Calculated properties

formula  symmetry  system  functional  result
monoclinic HfZrV2Se8  P2/m, no. 10  -  v2-sregTM  density of states N(E) averaged over approximately EF ± 0.4 eV 0.451 states/eV per atom; spin polarization ratio near the Fermi energy 68.71 %; maximum local spin moment 1.315 Bohr magnetons
Ni2GeS4  Fd-3m  -  r²SCAN  density of states N(E) averaged over approximately EF ± 0.4 eV 0.699 states/eV per atom; elastic stiffness constant C11 102.4 GPa; elastic stiffness constant C12 94.71 GPa; elastic stiffness constant C44 42.32 GPa
Y4BSeS2  P2/m  -  HSE06  density of states N(E) averaged over approximately EF ± 0.4 eV 0.233 states/eV per atom
Ti6TeS  Pm  -  PBEsol  density of states N(E) averaged over approximately EF ± 0.4 eV 0.887 states/eV per atom; highest zone-center phonon frequency of the computed cell 379.4 1/cm; ΔE relative to the Amm2 ordered structure (0% unlike pairs) -1.742 meV per atom
orthorhombic Cu2CrSiSe4  Pmn21, no. 31  +3.6% biaxial strain in the (100) plane, other dimensions held  vdW-DF2  density of states N(E) averaged over approximately EF ± 0.4 eV 0.406 states/eV per atom; spin polarization ratio near the Fermi energy 96.52 %; maximum local spin moment 3.643 Bohr magnetons
SrCu2O3  Pmmn  at 20 GPa  PBEsol  density of states N(E) averaged over approximately EF ± 0.4 eV 0.290 states/eV per atom
Cu4Co8Sn3Si  R-3m  -  r²SCAN  density of states N(E) averaged over approximately EF ± 0.4 eV 0.918 states/eV per atom; spin polarization ratio near the Fermi energy -54.19 %; maximum local spin moment 1.156 Bohr magnetons
tetragonal CsRbAg2Br6  P4/mmm, no. 123  P4/mmm order with 67% unlike pairs  TM  density of states N(E) averaged over approximately EF ± 0.4 eV 0.256 states/eV per atom